Simulation summary

Q: What does PBEsol ΔSCF on r2SCAN+rVV10 geometries give for a surface O atom (bonded to H and Al; accepting an H bond from O; 0.5 Å below the surface's top heavy atom) of non-crystalline Al2O3 carrying 7.2 OH per nm² of surface (remark: one small patch, and a learned potential made the glass; the surface is metastable, as it has a lower form)?
A: The O 1s core ionization energy (vacuum-level reference, calibrated using one measured peak) is 537.18 eV and the E_B(O 1s) − E_B(substrate O 1s) is 1.14 eV.

Q: What does B2GP-PLYP-D3(BJ)//ωB97X-D3(BJ) give for the dissociative attachment process e + GeFI2 → F + GeI2⁻ in the gas phase (remark: not checked against measurements)?
A: The thermochemical threshold at 0 K is 1.59 eV.

Q: What does HSE06 on r2SCAN+rVV10 geometries give for Ni-doped monoclinic ZrO2 (P21/c) with Ni on 6.25% of cation sites and charge-compensating vacancies on 3.12% of O sites (unstressed, disorder represented by a single Zr30Ni2O62 quasirandom cell) (remark: not checked against measurements)?
A: The computed energy gap (counting any defect levels) is 4.41 eV.

Task: estimate the transition-state theory on r2SCAN+rVV10 result for the reaction O-Zr(NEtMe)3* + H2O → O-Zr(NEtMe)2(OH)* + HNEtMe (co-reactant's ligand exchange; following O-H* + Zr(NEtMe)4 → O-Zr(NEtMe)3* + HNEtMe; the grafted Zr is bonded to one O and one OH of the surface) on amorphous InGaZnO4 with 6.9 OH per nm² (1.16 nm² cell) (remark: this method missed its lab check on barriers; a barrierless path may exist; a lower path may exist; one patch of a glass that a learned potential made).
Answer: log10 of the rate constant in s⁻¹ from the adsorbed state at 100 °C 9.6, log10 of the rate constant in s⁻¹ from the adsorbed state at 200 °C 10.2, log10 of the rate constant in s⁻¹ from the adsorbed state at 300 °C 10.6 and log10 of the rate constant in s⁻¹ from the adsorbed state at 400 °C 10.9

Task: estimate the rev-vdW-DF2 result for the reaction CH2CH(CH2)O* → CH2CH(CH)O* + H* on Ir(111) (remark: not checked against measurements).
Answer: ΔE of reaction with adsorbates at infinite separation 0.49 eV

Task: estimate the DFT-r2SCAN result for a Ga atom (bonded to 4 O; 3.44 Å from the defect) at interstitial H (charge -1; as H on metal; nearest metals Ga at 1.6 Å, Zn at 2.4 Å, Ga at 3.0 Å, Ga at 3.2 Å and Zn at 3.3 Å) in amorphous Ga-Zn mixed oxide with a molar Ga-to-Zn ratio of 1:1 (remark: such values missed their lab check; a learned potential made the glass; usually not the lowest form at this charge).
Answer: quadrupole interaction constant C_Q of the ⁷¹Ga nucleus -13.7 MHz and η (EFG) 0.84

Q: What does scalar-relativistic r2SCAN give for an isolated Cr⁰–Nb⁰ atom pair (lowest electronic state found, classical scattering, repulsive part of the potential, vs. center-of-mass energy) (remark: not checked against measurements)?
A: The MTCS at 100 eV is 3.52 Å², the MTCS at 300 eV is 2.33 Å², the MTCS at 1000 eV is 1.33 Å² and the MTCS at 3000 eV is 0.683 Å².

Task: estimate the DFT-r2SCAN result for 6R-CaSi2 (crystal structure from r2SCAN).
Answer: average carrier speed at the Fermi level 6.50 ×10⁵ m/s

Q: What does rev-vdW-DF2 with HSE06 band edges give for a Cu-on-Y substitution in bixbyite O3Y2 (Wyckoff 8a site with 6 O neighbours, mean distance 2.28 Å, chemical potentials set to the elemental phases) (remark: not checked against measurements)?
A: The ΔH_f (E_F = E_VBM + E_g/2) is 8.88 eV and the equilibrium charge state for a mid-gap Fermi level is -1 e.

Q: What does rev-vdW-DF2 on r2SCAN+rVV10 geometries give for one HF molecule in organosilicate glass (SiCOH) with CH3/Si = 1 (Si22C22O33H66 model) (site of lowest insertion energy in one supercell, nearest atom of the unperturbed glass 2 Å from its center, tightest contact H–O 1.60 Å) (remark: not checked against measurements; the glass is a bond-switching model)?
A: The solution energy E_sol (gas-phase reference, negative = bound) is -0.50 eV.

Task: estimate the optB86b-vdW on r2SCAN geometries result for interstitial Cu in N5Ta4 in I4/m (remark: not checked against measurements).
Answer: heat of solution of Cu from bulk copper 2.40 eV

Task: estimate the rev-vdW-DF2 result for Pd_6 adsorbed on a 2D h-BN monolayer (unreacted with the surface) (remark: the same calculation in r2SCAN+rVV10 missed its lab check; the program warned about an electronic state; the flat form may be barely stable, or a saddle).
Answer: energy of the heaped or upright form less the flat-lying form -1.87 eV

Q: What does HSE06 on r2SCAN geometries give for an O atom (bonded to 2 Ga and 1 Zn; to 3 Ga without the defect; 2.55 Å from the defect) at an O vacancy (charge +2; the missing O was bonded to 1 In and 2 Ga; nearest metals Ga at 1.7 Å, Ga at 2.1 Å, In at 2.8 Å, Zn at 3.0 Å and Ga at 3.4 Å) in amorphous multicomponent oxide with In, Ga and Zn cations in a mole ratio of 1:4:1 (remark: such values missed their lab check; a learned potential made the glass)?
A: The ¹⁷O quadrupole coupling C_Q (eQV_zz/h) is 4.47 MHz.

Q: What does DFT-r2SCAN give for F at the hcp Ru Σ13 (31-40)[0001] symmetric tilt boundary (area per solute atom of 0.83 nm²) (remark: this method missed its lab check)?
A: The segregation energy at the most stable site, relative to a substitutional site in bulk Ru (negative = favorable segregation) is -1.95 eV.

Q: What does ωB97M(2)//PBE0-D3(BJ) give for the gas-phase reaction AsH2(SH) → AsH2 + SH (remark: not checked against measurements)?
A: The DH_298 (bond dissociation enthalpy) is 255.8 kJ mol⁻¹.

Task: estimate the r2SCAN on r2SCAN+rVV10 geometries result for the reaction B-N + H2O → B-OH + H-N of one molecule with one B-N bond in amorphous SiBCN with 8 at.% H (Si28B24N54C8H10 model) (one site selected for a low TS, d(B–N) = 1.46 Å, neighbors: 2 N + 1 C (attacked B), 1 B + 2 Si (leaving N), angles to the bond at N = 109°, 114°) (remark: not checked against measurements; the glass is a bond-switching model; this glass's gap and easiest reactions may be those of defects).
Answer: pre-reactive complex energy relative to the separated reactants (free molecule and empty glass) -0.55 eV